Ge2O6Pb [P-31m]; HSE06 with spin-orbit coupling where it matters; mean electron effective mass 0.18 electron masses
Hg4InGa7O16 [R-3m], carriers: electrons; HSE06 with spin-orbit coupling where it matters, over all directions; mean electron effective mass 0.21 electron masses
magnesium aluminum tin telluride Mg3Al2SnTe8 [P-4], carriers: electrons; HSE06 with spin-orbit coupling where it matters, over all directions; mean electron effective mass 0.28 electron masses
TlInO2(OH)2 [Pm]; HSE06 with spin-orbit coupling where it matters, over all directions; mean electron effective mass 0.25 electron masses
TlInTeO6 [P321], carriers: electrons; HSE06 with spin-orbit coupling where it matters, over all directions; mean electron effective mass 0.21 electron masses
wurtzite CdS; HSE06 with spin-orbit coupling where it matters, over all directions; mean electron effective mass 0.18 electron masses [experiment: electron mass 0.2 m_e (0 K)]